Simulation summary

| Compound | Symmetry | Method | Electronic DOS in a window of about ±0.2 eV centered on the Fermi energy [states/eV per atom] |
|---|---|---|---|
| V6C3B | R3 | WC | 0.558 |